First-principles data

When B_Si–P_Si in β-silicon nitride (P6_3/m) (lowest-energy structure taken separately for each charge) is calculated with HSE (remark: the supercell may bias an open shell's anisotropy; it may have changed its form; not checked against measurements), the formation enthalpy change of the defect in charge state +1 with +2% equibiaxial strain in the (001) plane, Fermi energy at the valence-band edge is 212 meV.